calcium lanthanum telluride CaLa4Te5 (I4/mmm), (110) surface plane, slab thickness = 12.7 Å | HSE06 | density of states N(E) averaged over approximately E_F ± 0.2 eV: 0.446 states/eV per atom